{"compound": "As", "space_group": "Pm-3m", "method": "r2SCAN+D3(BJ)", "density [g/cm3]": 6.432, "mean NN distance [Å]": 2.684, "a [Å]": 2.684, "average distance from the As site to the atoms in its nearest-neighbour shell [Å]": 2.684, "expt.": "As (α, R-3m): density = 5.727 g/cm³ (293 K)"}
{"compound": "PbInAsSe", "space_group": "R3m", "method": "r²SCAN", "density [g/cm3]": 5.860, "mean NN distance [Å]": 2.733, "a [Å]": 4.355, "lattice constant c [Å]": 24.64, "average distance from the Pb site to its 4 nearest neighbors [Å]": 2.970}
{"compound": "orthorhombic HfPtO4", "space_group": "Cmmm", "method": "PBEsol", "density [g/cm3]": 10.43, "mean NN distance [Å]": 2.011, "a [Å]": 6.572, "cell parameter along the b axis [Å]": 6.637, "lattice constant c [Å]": 3.194, "average distance from the Hf site to its 6 nearest neighbors [Å]": 2.066}
{"compound": "monoclinic TaTiSe4", "space_group": "P2/m", "method": "rev-vdW-DF2", "density [g/cm3]": 6.940, "mean NN distance [Å]": 2.571, "a [Å]": 6.059, "cell parameter along the b axis [Å]": 3.494, "lattice constant c [Å]": 6.156, "β (conventional cell) [deg]": 90.03}